crystal & symmetry & system & theory & remark & result \\
\hline
a-InGaZnO (In:Ga:Zn = 1:1:4) & - & O atom (bonded to 2 Ga and 1 Zn; 3.71 Å from the defect) at interstitial H (charge +1; as a hydroxyl; nearest metals Zn at 2.4 Å, Ga at 2.4 Å, Zn at 2.6 Å, In at 2.7 Å and Ga at 3.3 Å) & HSE06 on r²SCAN geometries & such values missed their lab check; a learned potential made the glass; includes a lasting rearrangement of the glass & quadrupole coupling C_Q of ¹⁷O 6.12 MHz \\
α-Al$_2$O$_3$ & - & $\mathrm{Zn_{Al}}$-$\mathrm{Ga_{Al}}$ complex, 0 charge state, S = 1/2, symmetry close to C1 & r²SCAN on HSE06 geometries & HSE06, which gave the structure, may spread the hole too far & net spin on all the Al atoms -0.01 electrons; net spin on all the Ga atoms 0.00 electrons; net spin on all the O atoms 0.93 electrons; net spin on all the Zn atoms 0.09 electrons \\
amorphous In-Ga-Zn oxide (In:Ga:Zn = 2:1:3) & - & O atom (bonded to 1 Ga and 3 Zn; 2.88 Å from the defect) at an O vacancy holding two H (charge +2; as one H on metal and a hydroxyl; the missing O was bonded to 3 In and 1 Zn; nearest metals In at 2.0 Å, Zn at 2.3 Å, In at 2.4 Å, In at 2.8 Å and Zn at 2.8 Å) & HSE06 on r²SCAN geometries & such values missed their lab check; a learned potential made the glass; the sign means little, as η is near 1 & quadrupole coupling C_Q of ¹⁷O 2.79 MHz \\
NH$_2$/NH-terminated β-Si$_3$N$_4$(0001) (6.0 NH$_2$ nm⁻², 6.0 NH nm⁻²) & - & band of the rock of CH3 bonded to Si (mixed with the bend of NH bonded to two Si; the 3rd highest in wavenumber of 3 such; one mode per cell) at the reacting site after the step N-H* + SiMe3Cl → N-SiMe3* + HCl, in-plane cell area of 1.5 nm² & r²SCAN+rVV10 & not checked against measurements; the product may have lower forms; less sure, as it couples to atoms that were held & infrared intensity (per cell, field normal to the surface) 0.6 km/mol \\
gas-phase formation of SiH$_2$Br$_2$ and HBr from SiHBr$_3$ and H$_2$ by protonolysis & - & - & ωB97X-D3(BJ) & - & reaction entropy at 298 K and 1 bar 30.3 J/(mol K); zero-point contribution to the reaction enthalpy 7.9 kJ/mol \\
reaction Sc(CH3C(O)CHC(CH2)O)(acac)* → Sc(acac)* + CH3C(O)CHC(CH2)O* on Sc/Si-terminated ScSi(010) (axes c < a < b) & - & acac: acetylacetonate & rev-vdW-DF2 & this method missed its lab check; only an estimate, as no saddle converged & activation barrier from the adsorbed reactant 2.20 eV \\
CdTe & - & point defect $\mathrm{Mo_{Cd}}$, net spin moment: 3 μB for charge +1, 4 μB for charge 0 & HISS + one-dimensional multiphonon theory with HSE06 coupling & from an extrapolated curve; such values missed their lab check badly, and real capture can be far faster & direct multiphonon capture cross-section at 300 K (hole capture at charge 0) 2.1e-17 cm² \\
MoCl$_5$(ads) on Si-terminated t-MoSi$_2$(112) (I precoverage = 5.6 nm⁻²) & - & in-plane cell area 1.24 nm² & rev-vdW-DF2 & this method missed its lab check on clean surfaces; the surface itself rearranges; the layer rearranges into a higher form than its reference, and a lower one may exist; an adsorbed state may be short-lived; the search may have missed a lower arrangement of the layer; it binds differently on the clean surface & change in adsorption energy from the clean surface (positive if weaker) 2.37 eV \\
CHCNH$_2$* on Co/Si-terminated CoSi$_2$(110) & - & - & rev-vdW-DF2 & - & shortest bond from adsorbate C to surface Si 1.88 Å; shortest bond from adsorbate C to surface Co 2.07 Å; C-H bond length within the adsorbate 1.10 Å; C-C bond length within the adsorbate 1.42 Å; C-N bond length within the adsorbate 1.37 Å; N-H bond length within the adsorbate 1.02 Å \\
tetragonal PbTiO3 & P4mm & interstitial Pd & DD-RSH-CAM & this charge state isn't settled & distance from the Pd atom to its nearest neighbour, O (charge +4) 1.98 Å; distance from the Pd atom to its nearest neighbour, O (charge +3) 1.96 Å; distance from the Pd atom to its nearest neighbour, O (charge +2) 1.97 Å; distance from the Pd atom to its nearest neighbour, O (charge +1) 2.11 Å; distance from the Pd atom to its nearest neighbour, O (charge 0) 2.12 Å \\
HfZrO$_4$ & Pc & $\mathrm{H_{i}}$-$\mathrm{La_{Zr}}$ complex, polar orthorhombic phase, Hf and Zr in alternate (001) planes, charge -1, spin 1/2, about C1 symmetry, nucleus: Zr with 7 O at 2.08 to 2.21 Å, 3.29 Å from the atom with the most spin & HSE06 & hardly checked against measurements for such a metal; this charge is never the stable one; the orbital term is left out, and may be large; the isotropic part lacks core polarization & axial ⁹¹Zr hyperfine coupling b (A∥ = a + 2b) -3.84 MHz \\
GaN & - & point defect $\mathrm{Hg_{Ga}}$, charge 0, spin 1/2, about Cs symmetry, nucleus: Ga with 4 N at 1.94 to 1.95 Å, 3.51 Å from the atom with the most spin & r²SCAN on HSE06 geometries & - & quadrupole coupling eQVzz/h of ⁶⁹Ga 1.69 MHz; net spin on the atom (in its Voronoi cell) -0.002 electrons \\
isolated Ca atom on substrate-free 1H-WSe$_2$ single layer with a same-side Se vacancy pair on nearest-neighbour sites of the upper face & - & - & HSE06+rVV10 on r²SCAN+rVV10 geometries & the same calculation in r2SCAN+rVV10 missed its lab check & binding energy (at its deepest site, against the free atom, positive if bound) 3.41 eV; energy relative to the free atom (at the transition state for passing through) 1.80 eV; energy relative to an adatom on the pristine sheet (at its deepest site) -2.66 eV; energy relative to an adatom on the pristine sheet (at the transition state for passing through) 2.55 eV \\
amorphous indium-gallium oxide (3:1 In:Ga) & - & In atom (neighbours O at 2.07, 2.11, 2.22 and 2.32 Å; H at 1.97 Å; nearest metal In at 3.33 Å; 1.97 Å from the defect) at an O vacancy holding one H (charge -1; as H on metal; the missing O was bonded to 4 In; nearest metals In at 2.0 Å, In at 2.3 Å, In at 2.3 Å, In at 2.3 Å and In at 3.6 Å) & r2SCAN & not checked against measurements; a learned potential made the glass; it may ionize in a larger cell; metals trap two of the electrons, and in HSE06 such forms are almost never as stable as charge +1; without the cell's charged background, about 0.2 eV higher per unit of positive charge; with the core hole its sign may differ & initial-state In 1s binding-energy shift (relative to its element's mean in the defect-free film) 0.78 eV; initial-state In 1s binding-energy shift (relative to the same atom without the defect) 0.39 eV \\
amorphous In-Ga-Zn oxide (In:Ga:Zn = 2:1:2) & - & O atom (bonded to 1 In, 1 Ga and 2 Zn; 2.54 Å from the defect) at an O vacancy holding one H (charge -1; as H on metal; the missing O was bonded to 1 In, 1 Ga and 1 Zn; nearest metals Ga at 1.5 Å, Zn at 1.9 Å, In at 2.0 Å, Zn at 3.4 Å and Zn at 3.7 Å) & r2SCAN & such values missed their lab check; a learned potential made the glass; it may ionize in a larger cell; metals trap two of the electrons, and in HSE06 such forms are almost never as stable as charge +1 & quadrupole coupling C_Q of ¹⁷O 3.19 MHz; field-gradient asymmetry η 0.69 \\
amorphous indium-zinc oxide (1:2 In:Zn) & - & metal atom (of those within 4 Å) whose 1s level changes most at an O vacancy (charge +2) & r2SCAN & such values missed their lab check, which had only other elements; a learned potential made the glass; some sites aren't minima in HSE06; some sites include a lasting rearrangement of the glass & size of the quadrupole coupling C_Q of ¹¹⁵In (mean over 9 sites where that is In) 246 MHz; size of the quadrupole coupling C_Q of ¹¹⁵In (lowest of 9 sites where that is In) 147 MHz; size of the quadrupole coupling C_Q of ¹¹⁵In (highest of 9 sites where that is In) 351 MHz; scatter (1σ) of the size of the quadrupole coupling C_Q of ¹¹⁵In (over 9 sites where that is In) 68 MHz \\
the reaction HCOOH* → HCO* + OH* on Mo(110) precovered with 2.3 acac per nm² & - & 1.75 nm² cell, acac: acetylacetonate & harmonic transition-state theory on RPBE//rev-vdW-DF2 & the layer has a lower arrangement that the search missed; any barrier to entering the layer is left out & log10 of the reaction probability per collision from the gas (300 °C, if the layer doesn't block it) -12.0 \\
zinc blende AlN co-doped with 4.17% B and 4.17% La on the cation sites & - & zero pressure, one Al$_{44}$B$_2$La$_2$N$_{48}$ SQS & r²SCAN+rVV10 & - & effective coordination number of N 3.8; mean bond length of N 1.881 Å \\
hydroxylated m-HfO$_2$($\bar{1}$11) with 2.3 terminal and 2.3 bridging OH groups per nm² & - & band of the bend of OH bonded to two Hf (the 2nd highest in wavenumber of 3 such; one mode per cell) at the reacting site before the step O-H* + HfCp2Cl2 → O-Hf(C5H5)2Cl* + HCl, in-plane cell area of 1.3 nm² & r²SCAN+rVV10 & such values missed their lab check in r2SCAN+rVV10; other bonds also changed, which the equation doesn't show & harmonic wavenumber 721 cm-1; harmonic wavenumber with D in place of H 531 cm-1 \\
O vacancy with added 2 H near the interface of SiO2 on Si0.75Ge0.25(110) strained to Si & - & 0.3 Å deep in a-SiO$_2$, measured from interface 1 & TASK & one site in one model; a metastable level in HSE06; the passivant doesn't stay bonded at the defect; the same calculation in HSE06 missed its lab check & transition level above valence band of Si0.75Ge0.25 (+2/+1) 0.32 eV \\
missing Si atom close to the Si$_2$N$_2$O/Si(001) heterointerface & - & 0.9 Å into the Si from interface 2, at a site bonded to 1 N + 1 O + 2 Si & r2SCAN & one site in one model; the carrier is trapped on other atoms nearby; a broken-symmetry spin state; the same calculation in HSE06 missed its lab check & transition level above valence band of Si (0/-1) 0.54 eV \\
Ge(001) 2×1 surface without co-adsorbates & - & reaction SiH2Cl* → SiHCl* + H* (decomposition of an adsorbed fragment; the group's H moves to a surface Ge atom that is two bonds from its site, and its Si atom bonds to a surface Ge atom that is two bonds from its site) at the two atoms of one dimer (Ge-SiH2Cl and Sn-Cl), A = 2.56 nm² per surface cell & HSE06-D3(BJ)//r²SCAN+rVV10 & not checked against measurements; the reference surface relaxed to a lower form & reaction energy (to the product, at the best site found) -0.06 eV \\
Ge dangling bond with two Ge back bonds and one O back bond near the Ge(001)/GeO$_2$ interface after H addition & - & depth in Ge = 0.8 Å, relative to interface 1 & HISS & one site in one model; a lower structure may be missing; not checked against measurements & passivation reaction energy (negative if exothermic) exchanging atoms with H2 molecules (Fermi level at mid-gap of Ge) -0.80 eV \\
low-density non-crystalline InGaZnO$_4$ (mass density 4.75 g/cm³) & - & Zn atom (bonded to 4 O; 2.40 Å from the defect) at two interstitial H from a split H2 (charge 0; as one H on metal and a hydroxyl; the metals nearest to either H are In at 1.7 Å, Zn at 2.4 Å, Zn at 2.4 Å, In at 2.8 Å and Zn at 3.4 Å) & LAK on r²SCAN geometries & such values missed their lab check; a learned potential made the glass; the structure isn't a minimum in HSE06; the sign means little, as η is near 1 & quadrupole coupling C_Q of ⁶⁷Zn -14.8 MHz \\
monoclinic ZrO$_2$ & P2$_1$/c & point defect $\mathrm{S_{O}}$, charge +3, spin 1/2, on the O site with 3 Zr at a mean 2.09 Å, about C1 symmetry, nucleus: S with 1 O at 1.64 Å and 4 Zr at 2.52 to 3.09 Å, part of the defect and with the most spin & PBEsol on HSE06 geometries & this charge is never the stable one & net spin on the atom (in its Voronoi cell) 0.470 electrons \\
amorphous SiO$_2$ slab bearing 4.1 OH per square nanometer of surface & - & band of the Si-O stretch of OH bonded to Si (mixed with the motion of the slab's own bonds; the 3rd highest in wavenumber of 3 such; one mode per cell) at the reacting site after the step O-H* + HfCl4 → O-HfCl3* + HCl, in-plane cell area of 1.5 nm² & PBEsol & such values missed their lab check in r2SCAN+rVV10; one small patch, and a learned potential made the glass; the product may have lower forms & harmonic wavenumber 914 cm-1 \\
amorphous indium-zinc oxide (1:1 In:Zn) & - & O atom (neighbours Zn at 1.86 Å (which has 3 O), In at 2.06 Å (5 O), In at 2.22 Å (6 O); 3.01 Å from the defect) at an O vacancy with one H 2.7 Å away (charge 0; as H on metal; the missing O was bonded to 2 In and 1 Zn; the metals nearest to the vacant site are In at 1.7 Å, Zn at 2.1 Å, In at 2.2 Å, In at 3.1 Å and Zn at 3.7 Å) & LAK on r²SCAN geometries & not checked against measurements; a learned potential made the glass; this form is never the stable one in HSE06 & isotropic ¹⁷O hyperfine coupling -14.4 MHz; principal ¹⁷O hyperfine value (smallest in size) -8.5 MHz; principal ¹⁷O hyperfine value (middle in size) -8.7 MHz; principal ¹⁷O hyperfine value (largest in size) -26.0 MHz \\
gas-phase formation of SiH$_4$ and CH$_3$OH from SiH$_3$OCH$_3$ and H$_2$ by protonolysis & - & - & r²SCAN-D4//ωB97X-D3(BJ) & the same calculation in ωB97M-V missed its lab check on activation energies & activation enthalpy at 298 K (from separated reactants, singlet path) 200.6 kJ/mol \\
a shorted capacitor of polar (Pca21) Hf0.5Zr0.5O2 (111) between Pt(111) electrodes & - & 6 cation planes thick, ordered alloy, fcc Pt strained to fit the film, abrupt single-domain model, polarization counted from cubic fluorite, with Nb in place of all the outermost cations and 1/2 O added for each outermost cation at its top interface, polarized away from the top interface, planes counted from the interface that the polarization points away from & r²SCAN+rVV10 & not checked against measurements; an electrode reconstructed & out-of-plane polar cation-anion offset in cation plane 1 0.03 Å; out-of-plane polar cation-anion offset in cation plane 2 0.17 Å; out-of-plane polar cation-anion offset in cation plane 3 0.18 Å; out-of-plane polar cation-anion offset in cation plane 4 0.19 Å; out-of-plane polar cation-anion offset in cation plane 5 0.18 Å; out-of-plane polar cation-anion offset in cation plane 6 0.25 Å \\
InF3(01-12) & - & ligand transfer F* + HCOOH → HCOO* + HF, which hands HCOO to a top In atom (originally bonded to 6 F), 1.17 nm² cell & RPBE//r²SCAN+rVV10 & r2SCAN+rVV10 missed its lab check on barriers; a lower path may exist; the barrier may be largely the molecule's release from another site & activation barrier (from the adsorbed state) 1.24 eV; transition-state energy (relative to the separated reactants) 0.66 eV; reverse barrier (from the adsorbed products) 0.27 eV \\
Si(001)–HfO$_2$ interface & - & Si atom (bonded to 2 O at 1.63 to 1.64 Å and 2 Si at 2.33 Å; bonded to the added O; 0.6 Å into the Si from the interface) at a Si dangling bond (backed by two Si and one O) with added OH (charge 0; 0.4 Å into the amorphous HfO2 from the interface) in a stack & HSE06 ΔSCF & atoms' shifts narrowly missed their lab check; one small model of the interface; the frozen core made Si's shifts 12% too large in test molecules & core-level Si 2p binding-energy shift (relative to the same atom without the defect) 0.43 eV \\
bulk CdTe (F-43m) in which 3.12% of the tellurium sites are occupied by chlorine (impurity density 4.5×10²⁰ cm⁻³) & - & ordered neutral dopants, r2SCAN+rVV10 lattice parameters of the pristine host, spin-orbit coupling neglected & TASK on r²SCAN geometries & not checked against measurements; the sampled k-points may miss some valleys & Fermi level above the conduction band edge (undoped host with as many electrons in jellium) 0.888 eV \\